DFT results

I-42d CuGaSe2(110) on F-43m ZnS(110) / HSE06 hybrid DFT / barrier height for holes going from CuGaSe2 to ZnS 1.33 eV
a-La0.8Sc0.2O1.5/4H-SiC / r2SCAN meta-GGA (remark: a learned potential made the glass) / mass density of the insulator 5.677 g cm⁻³ / electronic contribution to the insulator's dielectric constant 4.173
α-Ga2O3(0001) contacted by cobalt disilicide / r2SCAN meta-GGA / γ_int -0.73 J m-2
c-BN(110) contacted by YZn3 / r²SCAN with HSE06 band edges (remark: this method failed its lab check) / electron injection barrier 2.60 eV / hole injection barrier 3.19 eV
Pt(001)/GaAs(001) interface with Te on the As site, 1.56 x 10^14 cm^-2 / r2SCAN meta-GGA (remark: the reference site may not be converged; a lone dopant may differ; an idealized interface; this method failed its lab check on Si and Ge) / ΔE_seg (GaAs bulk → interface) -1.25 eV
orthorhombic magnesium heptaboride (011) covered by cubic iridium(111) / r²SCAN+rVV10 with HSE06 band edges (remark: this method failed a lab check: a barrier's change between two metals on one substrate) / electron injection barrier 1.21 eV / hole injection barrier 0.94 eV
amorphous BeSiO3 on GaN / r²SCAN with hybrid band edges (remark: a learned potential made the glass; this method failed a lab check: barrier for electrons) / CBO (BeSiO3 relative to GaN) 4.298 eV
interstitial F at the NiGe(212)/Ge(001) interface, 0.78 x 10^14 cm^-2 / r2SCAN meta-GGA (remark: another sort of site lies lower; the Fermi level reaches a band edge; an idealized interface; this method failed its lab check) / n-SBH shift relative to the undoped interface 0.02 eV
a-Al2O3 covered by W3Zr / r2SCAN meta-GGA (remark: a learned potential made the glass) / metal work function after separation from the dielectric 3.562 eV / unrelaxed work of separation 2.929 J m-2
6H-SiC(000-1) contacted by Hf2Ni / r2SCAN meta-GGA / γ_int 0.72 J m-2
trigonal silicon nitride (10-10) on top of cubic strontium titanate (110) / r²SCAN+rVV10 with HSE06 band edges / barrier height for holes going from Si3N4 to SrTiO3 1.92 eV / barrier height for electrons going from SrTiO3 to Si3N4 4.73 eV
NiSi2 on CdS(000-1) / r²SCAN with HSE06 band edges (remark: this method failed a lab check: a barrier's change between two contacts on one III–V crystal; this method failed a lab check: a barrier's change between two nitrides or other such compounds on Si or Ge) / electron injection barrier 0.89 eV / hole injection barrier 1.27 eV
tetragonal AlGaAs2(100) [zincblende (110)] with a cubic aluminum(110) overlayer / r²SCAN+rVV10 / shortest interatomic distance across the interface 2.49 angstrom / interface dipole -0.41 eV
a-Al2O3 covered by crystalline Mo3WN4, with 4.5 interfacial O atoms per nm² / r²SCAN with HSE06 band edges (remark: a learned potential made the glass; doubtful) / hole injection barrier 3.152 eV
rhombohedral barium titanate (11-20) with an orthorhombic ScAlN2(110) [wurtzite (10-10)] overlayer / r²SCAN+rVV10 / work of separation (WoS) 1.49 J m-2 / shortest interatomic distance across the interface 1.84 angstrom / interface dipole 0.83 eV
tetragonal copper indium sulfide (101) covered by tetragonal NbPd3(001) / r²SCAN+rVV10 with HSE06 band edges (remark: this method failed a lab check: a barrier's change between two metals on one substrate) / electron injection barrier 0.32 eV / hole injection barrier 0.87 eV
cubic hafnium oxide (110) with a tetragonal strontium peroxide (001) overlayer / r²SCAN+rVV10 / work of separation (WoS) 1.43 J m-2 / shortest interatomic distance across the interface 2.19 angstrom / interface dipole -0.35 eV
Pmmn Cu3Sn(100) on F-43m AlSb(110) / r²SCAN+rVV10 with HSE06 band edges (remark: this method failed a lab check: a barrier's change between two metals on one substrate) / electron injection barrier 0.87 eV / hole injection barrier 0.68 eV
orthorhombic AlInN2(100) [wurtzite (11-20)] with a cubic VFeSb(110) overlayer / r²SCAN+rVV10 / work of separation (WoS) 2.31 J m-2 / shortest interatomic distance across the interface 1.94 angstrom / interface dipole 0.02 eV
cubic germanium(111) with a hexagonal niobium gallium carbide (0001) overlayer / r²SCAN+rVV10 / shortest interatomic distance across the interface 2.61 angstrom / interface dipole 0.21 eV
Si→N substitution at the NiSi(100)/Si(111) junction interface, 1.3 x 10^14 cm^-2 / r2SCAN meta-GGA (remark: another sort of site lies lower; the contact is strongly strained; an idealized interface; this method failed its lab check) / solute segregation energy ΔE_seg referenced to a bulk-like site in Si -1.95 eV / ΔE_seg (NiSi bulk → interface) -3.33 eV / partition energy in NiSi relative to Si 1.38 eV
cubic rhodium(111) with a tetragonal TaNi2(110) overlayer / r²SCAN+rVV10 / work of separation (WoS) 5.84 J m-2 / shortest interatomic distance across the interface 2.56 angstrom / ΔΦ (TaNi2 relative to Rh) -0.44 eV
hexagonal gallium nitride (11-20) with a tetragonal iron palladium (001) overlayer / r²SCAN+rVV10 / shortest interatomic distance across the interface 1.98 angstrom / interface dipole 0.23 eV
rhombohedral Ba3W2O9(11-20) with a hexagonal titanium(10-10) overlayer / r²SCAN+rVV10 / shortest interatomic distance across the interface 1.92 angstrom / interface dipole 2.74 eV
β-Ga2O3/β-AlIn0.25Ga0.75O3 on β-AlGaO3(−201) / a dielectric-dependent hybrid + spin-orbit coupling (remark: this method failed a lab check: barrier for holes) / barrier height for holes going from β-Ga2O3 to β-AlIn0.25Ga0.75O3 0.024 eV
aluminum nitride (0001) contacted by ZrCr2 / r2SCAN meta-GGA / γ_int 2.34 J m-2
substitutional Tl impurity (Ge or Si site) at the Si0.5Ge0.5-on-Si(111) interface, 1.95 x 10^14 cm^-2 / HSE06 hybrid DFT (remark: the alloy is an ordered stand-in) / energy change on moving the impurity from the main interface site to a substitutional site in the silicon interior 0.25 eV / relative energy (Ge site in the 2nd atomic layer of Si0.5Ge0.5 vs. main interface site) 0.04 eV / relative energy (Si site in the 2nd atomic layer of Si0.5Ge0.5 vs. main interface site) 0.00 eV / substitutional impurity energy on the silicon site in the bulk region of Si0.5Ge0.5, referenced to the principal interface site -0.02 eV
hexagonal manganese arsenide (10-10) with a cubic scandium antimonide (100) overlayer / r²SCAN+rVV10 / work of separation (WoS) 0.86 J m-2 / shortest interatomic distance across the interface 2.58 angstrom / ΔΦ (ScSb relative to MnAs) -0.61 eV
hexagonal SrIn2P2(0001) covered by hexagonal AuSn(10-10) / r²SCAN+rVV10 with HSE06 band edges (remark: this method failed a lab check: a barrier's change between two metals on one substrate) / electron injection barrier 0.88 eV / hole injection barrier 0.12 eV
orthorhombic barium titanate (010) on top of orthorhombic Sr2PdO3(001) / r²SCAN+rVV10 with HSE06 band edges / barrier height for holes going from BaTiO3 to Sr2PdO3 -2.09 eV / barrier height for electrons going from Sr2PdO3 to BaTiO3 -0.61 eV
tetragonal zinc tin phosphide (110) with a cubic zinc selenide (110) overlayer / r²SCAN+rVV10 / interfacial separation energy per unit area 1.44 J m-2 / shortest interatomic distance across the interface 2.31 angstrom / interface dipole 0.01 eV
aluminum nitride (10-10) contacted by titanium nitride / r²SCAN with HSE06 band edges (remark: this method failed its lab check) / electron injection barrier 2.83 eV / hole injection barrier 2.78 eV